First-principles data

Formula	System	Functional	Remark	Rising-edge energy at 0.25 Mb in the O K-edge absorption spectrum [eV]	Spectral centroid Ec of the oxygen K-edge absorption in the range 528 to 548 eV [eV]	E_peak (O K-edge XAS, peak 1 of 2) [eV]	O K-edge photoabsorption peak location (no. 2 of 2) [eV]
a-InGaZnO4 cooled at a rate of 3 × 10¹² K/s	O atom (of a hydroxyl; neighbours In at 2.22 Å (which has 6 O), In at 2.25 Å (6 O), Zn at 2.32 Å (5 O); H at 0.976 Å; 0.98 Å from the defect) at interstitial H (charge +1; as a hydroxyl; nearest metals Zn at 2.3 Å, In at 2.7 Å, In at 2.7 Å, In at 2.8 Å and Zn at 3.0 Å), broadened by 1 eV, energy scale aligned to the experimental peak of ZnO	r2SCAN with a full core hole	such values missed their lab check; a learned potential made the glass	533.43	538.99	535.6	539.3